Calculated properties

Q: What does r²SCAN give for Ni13Pt11 [P-3m1]?
A: The density is 15.28 g/cc, the decomposition energy (negative if stable) is 34 meV atom⁻¹, the cohesive energy is 5.21 eV per atom and the N(E$_{F}$) is 0.65 per eV per atom.

Q: What does r2SCAN+rVV10 give for CuNb$_{3}$F$_{18}$ [R$\bar{3}$, rhombohedral]?
A: The density is 4.01 g/cc, the decomposition energy (negative if stable) is 14 meV atom⁻¹ and the cohesive energy is 4.88 eV per atom.

Q: What does PBEsol give for La4PdCu2Si3HCl [R3m]?
A: The density is 6.23 g/cc, the decomposition energy (negative if stable) is 4 meV atom⁻¹ and the N(E$_{F}$) is 0.46 per eV per atom.

Task: estimate the r2SCAN+rVV10 result for Hf3Zr3O10Se2 [Pc].
Answer: density 8.39 g/cc, decomposition energy (negative if stable) 30 meV atom⁻¹ and cohesive energy 7.43 eV per atom

Q: What does r2SCAN+rVV10 give for Cd$_{2}$Al$_{6}$Te$_{11}$ [C2, monoclinic]?
A: The density is 4.84 g/cc, the decomposition energy (negative if stable) is 12 meV atom⁻¹ and the cohesive energy is 3.31 eV per atom.

Task: estimate the r²SCAN result for Tl$_{2}$Sc$_{4}$Zr$_{6}$N$_{9}$ [P$\bar{3}$m1, trigonal].
Answer: density 7.38 g/cc, decomposition energy (negative if stable) 63 meV atom⁻¹, cohesive energy 6.40 eV per atom and N(E$_{F}$) 0.38 per eV per atom

Q: What does r²SCAN give for GeO2 [Cm]?
A: The density is 6.05 g/cc, the decomposition energy (negative if stable) is 26 meV atom⁻¹ and the cohesive energy is 4.98 eV per atom.
As measured, GeO2 (amorphous) has a density of 3.655 g/cm³ (initial bulk density of shock-wave sample). As measured, GeO2 (phase not stated) has a cohesive energy of 340.9 kcal/mol (atomization energy per formula unit).

Q: What does r2SCAN+U give for K$_{2}$Ni$_{2}$O$_{3}$ [I2$_{1}$3, cubic]?
A: The density is 2.98 g/cc and the decomposition energy (negative if stable) is 159 meV atom⁻¹.